Computed values

r2SCAN run on monoclinic Mn2As (manganese arsenide) (space group Pm) (remark: metallic, and in good metals electrons carry most of the heat) finished: Pugh ratio (K/G) = 1.81, longitudinal wave velocity = 4.42 km s⁻¹, transverse elastic wave velocity v_t = 2.49 km s⁻¹, Debye-averaged speed of sound = 2.77 km s⁻¹, Debye temperature θ_D = 332 K, minimum lattice thermal conductivity κ_min = 0.85 W/m-K
r2SCAN run on rhombohedral La-Y-Rh compound LaY2Rh9 (space group R-3m) finished: hyperbolic window width = 0.00 eV, interband ε_2 averaged over 800–2500 nm = 59